According to r2SCAN, InAl5P5Sb in Cm (remark: doubtful) has an electron effective mass of 0.33 electron masses.
At the PBEsol level, ZnHF in Pmn21 (on the lattice of MgHF) shows an onset of strong absorption (10 per μm) of 2.935 eV, a reflectance at 589 nm of 17.18 %, a refractive index at 589 nm of 2.416, an extinction coefficient at 589 nm of 0.000, a refractive index at 193 nm of 1.657 and an extinction coefficient at 193 nm of 0.995.
At the SevenNet-0 (machine-learned potential) level, Ba2ZrS2Te2 in I4/mmm shows a volume of 32 Å³ per atom.
According to PBEsol, Fe2CoNiB4 in Amm2 (-0.5% biaxial strain in the (010) plane) has a density of states within about 0.2 eV of the Fermi level of 0.372 states/eV per atom, a spin polarisation near the Fermi level of -12.32 %, a largest spin moment on one atom of 0.734 μB, an energy relative to the unstrained cell of 0.575 meV/atom and a mean in-plane stress, positive in tension of -2.486 GPa.
According to HSE06, Ag2InSeS2 in Cc (+3% biaxial strain in the (001) plane) has a calculated band gap of 0.0 eV.
According to r2SCAN, NiAs-type BaO in P63/mmc (-1.6% biaxial strain in the (11-20) plane) has a median energy of the optical transitions of 8.126 eV, an energy relative to the unstrained cell of 4.769 meV/atom and a mean in-plane stress, positive in tension of -2.122 GPa.
According to r2SCAN+rVV10, Mn2Ir3Ge in P-3m1 (at 6 GPa) has a density of states within about 0.2 eV of the Fermi level of 0.305 states/eV per atom, a spin polarisation near the Fermi level of 99.84 % and a largest spin moment on one atom of 3.766 μB.
At the r2SCAN level, tin monoselenide (SnSe) in Pm-3m shows a density of 6.648 g/cm³, a mean distance to the nearest neighbour of 3.177 Å, a lattice constant a of 3.669 Å and a mean distance from the Sn site to its 8 nearest neighbours of 3.177 Å. Experimentally, SnSe (orthorhombic, Pnma) has a density of 6.174 g/cm³.